First-principles data

At the PET-OMAD-S (machine-learned potential) level, Ca substituting for Y in YRhPtSi2 (space group Cmme) (1 in 6) shows a ΔE_sub of 0.8 eV.
According to PET-OMat-S (machine-learned potential), Ca2Fe2P2CN (space group Imma, No. 74) has a formation enthalpy of -0.6 eV/atom.
At the HSE06 hybrid DFT level, Zn3STe2 (space group Imm2) shows a calculated VBM–CBM gap of 2.0 eV.
At the MACE-MPA-0 (machine-learned potential) level, AuNiSb (space group F-43m, No. 216) shows a formation enthalpy of -0.1 eV/atom.
At the HSE06 hybrid DFT level, Na9Ag3Sb4O16 (space group P2, No. 3) shows a mass density of 5.117 g/cm^3, a mean nearest-neighbor separation of 2.095 angstrom, a cell parameter a of 6.832 angstrom, a unit-cell parameter b of 6.683 angstrom, a unit-cell parameter c of 9.052 angstrom and a conventional unit-cell parameter β of 90.03 degrees.
According to HSE06 hybrid DFT, the point defect Y(i)^× in YMn2Ge2 (space group I4/mmm, No. 139) (pure-element reservoirs, 25-atom supercell) (remark: doubtful: it includes the strain energy of another functional's geometry) has an energy of formation of 6.0 eV.
According to HSE06+D3(BJ), a two-dimensional (2D) nanosheet of MnCoO4 (space group C2/m, No. 12) (2L) has a net spin moment of 0.7 μ_B/atom.
According to optB88-vdW, a (110)-oriented surface of V3Ir (space group Fm-3m, No. 225) (6.3 Å thick) has a density of states N(E) averaged over approximately EF ± 0.2 eV of 1.238 states/eV per atom.
At the TASK level, a (10-10)-oriented surface of Fr2ThI6 (space group P-3m1, No. 164) (7.3 Å thick) shows an EA of 1.9 eV.
According to BEEF-vdW, a (100)-oriented surface of WPt4Cu3 (space group I4/mmm, No. 139) (5.8 Å thick) (remark: doubtful: it includes the strain energy of another functional's geometry) has a γ_surf of 2.0 J m⁻².
At the HSE06 hybrid DFT level, SrCuGaN (space group P4/nmm) (remark: doubtful: it includes the strain energy of another functional's geometry) shows a formation enthalpy of -0.4 eV/atom.
At the DFT (PBEsol) level, the point defect Ge(Sb) in SrAuSbTe3 (space group P2_1/m, No. 11) (on 1 of 4 sublattice sites) shows a cell parameter a of 8.854 angstrom, a unit-cell parameter b of 4.338 angstrom, a unit-cell parameter c of 9.593 angstrom, a doped-site bond distance d_avg, averaged over the 6 nearest neighbours of 2.977 angstrom and a lattice volume change on a per-atom basis of -0.493 %.
According to HSE06 hybrid DFT, In3GaTeS3 (space group Pm, No. 6) has a calculated largest Eg near the Fermi energy of 1.816 eV and a calculated occupied-unoccupied gap of 1.816 eV.
According to r2SCAN meta-GGA, TaPtZn2 (space group P4mm) has a cell parameter a of 2.861 angstrom and a unit-cell parameter c of 7.308 angstrom.
According to HSE06 hybrid DFT, a (100)-oriented surface of PdTl2Br2Cl4 (space group I4/mmm, No. 139) (6.9 Å thick) has an EA of 5.8 eV.
At the HSE06 hybrid DFT level, the point defect V(Y)^× (5-fold site) in Y2FeC2 (space group C2/m, No. 12) (pure-element reservoirs, 30-atom supercell) (remark: doubtful: it includes the strain energy of another functional's geometry) shows an energy of formation of 5.0 eV.
According to HSE06 hybrid DFT, Ag2CrO2 (space group P-3m1) has a density of states N(E) averaged over approximately EF ± 0.4 eV of 0.203 states/eV per atom, a spin polarisation near the Fermi level of 73.79 % and a largest on-site spin moment of 2.541 Bohr magnetons.
At the DFT (PBEsol) level, TaRu3Al2 (space group P4/mmm) shows a K0 of 237 GPa.
At the N12 level, the point defect P(Mg) in MgCu2O3 (space group Pmmn, No. 59) (on 1 of 8 sublattice sites) (remark: doubtful: it includes the strain energy of another functional's geometry) shows a ΔE_sub of 1.4 eV.
According to DFT (PBEsol), a (110)-oriented surface of francium astatide (space group Pm-3m, No. 221) (9.9 Å thick) has an EA of 2.3 eV.
According to DFT (PBEsol), the (100) surface of IrCu8 (space group I4/mmm) (7.6 Å film) has a density of states N(E) averaged over approximately EF ± 0.2 eV of 0.483 states/eV per atom.
According to r2SCAN meta-GGA, a (010)-oriented surface of CaAs2 (space group Pnma, No. 62) (5.7 Å thick) has a mean nearest-neighbor separation of 2.570 angstrom, a vertical distance between the film's topmost and bottommost nuclei of 4.131 angstrom and a shortest nearest-neighbor distance of 2.359 angstrom.
According to r2SCAN meta-GGA, the point defect Ge(V) in aluminium orthovanadate (space group C2/m, No. 12) (on 1 of 6 sublattice sites) has a ΔE_sub of 5.0 eV.
According to DFT-LDA, a (001)-oriented surface of MnNi2 (space group I4_1/amd, No. 141) (21.5 Å thick) (remark: doubtful: it includes the strain energy of another functional's geometry) has a γ_surf of 2.7 J m⁻².
At the r2SCAN meta-GGA level, Ti3VO6 (space group R3, No. 146) shows a volume per atom of 10 Å³ per atom.
According to r2SCAN meta-GGA, Hf3ZrMn2GaSb2 (space group Amm2) (remark: not the ground state) has a volume per atom of 21 Å³ per atom.
According to AM05, a neutral Zr vacancy in ZrNi4P2 (space group P42/mnm) (28-atom cell, from the pure elements) (remark: doubtful: it includes the strain energy of another functional's geometry) has an energy of formation of 4.1 eV.
According to r2SCAN meta-GGA, the point defect Mg(In) in Ca2Zn4InGa3 (space group P-4m2, No. 115) (on 1 of 4 sublattice sites) (remark: doubtful) has a ΔE_sub of 0.1 eV.
At the SevenNet-l3i5 (machine-learned potential) level, a (11-20)-oriented surface of Y4PdCu2Zn (space group R-3m, No. 166) (4.9 Å thick) shows a γ_surf of 0.6 J m⁻².
According to HSE06 hybrid DFT, a (100)-oriented surface of Mg4Rh3Cu (space group I4/mmm, No. 139) (10.9 Å thick) has a density of states N(E) averaged over approximately EF ± 0.2 eV of 0.223 states/eV per atom.
At the HSE06 hybrid DFT level, Sc2HfZr3Al6 (space group Imm2, No. 44) shows a density of states N(E) averaged over approximately EF ± 0.4 eV of 0.577 states/eV per atom.
According to DFT (PBEsol), In4GaP5 (space group I-4m2, No. 119) has a formation enthalpy of -0.2 eV/atom.